Crystal; Symmetry; Case; Functional; Remark; Result
tetragonal Pb3Hg3S2Te4; P4mm; -; vdW-DF2; doubtful; extinction coefficient k at 589 nm 3.320
TiW2Mn; P4/nmm; -; r2SCAN meta-GGA; doubtful: two programs disagree under PBEsol; "extinction coefficient k at 589 nm 3.347; extinction coefficient k at 193 nm 3.092"
orthorhombic Ag2HgSnS2Se2; Amm2; -; r²SCAN+D3(BJ); doubtful; extinction coefficient k at 589 nm 0.819
Pb4SSe2Te; Fmmm; -; HSE06 hybrid DFT; doubtful; extinction coefficient k at 589 nm 1.372
tetragonal In4Al2Sb3As3; P-4m2; biaxially strained by -1.2% in the (001) plane; DFT (PBEsol); doubtful; extinction coefficient k at 589 nm 1.234
tetragonal ordered Cd0.8Zn0.2S; I-4m2; biaxially strained by -2.4% in the (001) plane; DFT (PBEsol); doubtful; extinction coefficient k at 589 nm 0.268
Hf5VC6; C2/m; -; DFT (PBEsol); doubtful: two programs disagree under PBEsol; "extinction coefficient k at 589 nm 2.404; extinction coefficient k at 193 nm 1.963"
cubic Ti4Co3IrP4; P-43m; -; r2SCAN meta-GGA; doubtful: two programs disagree under PBEsol; extinction coefficient k at 589 nm 0.233
Ag3CuS2; I41/a; +0.8% biaxial strain in the (001) plane; r2SCAN meta-GGA; doubtful; extinction coefficient k at 589 nm 0.479
Si4Ge3Sn; Cmm2; -; HSEsol; doubtful; extinction coefficient k at 589 nm 0.380